optB88-vdW run on MoO2Br2, sheet, -0.5% biaxial strain in its plane finished: strain energy per atom = 0.436 meV/atom, average in-plane stress (tensile positive) = -0.484 N/m
LDA run on zinc blende Si₀.₅Ge₀.₅ finished: G_VRH = 62.22 GPa, aggregate Young's modulus Y (VRH) = 150.3 GPa, structural energy difference relative to the Imm2 form = 5.22 meV/atom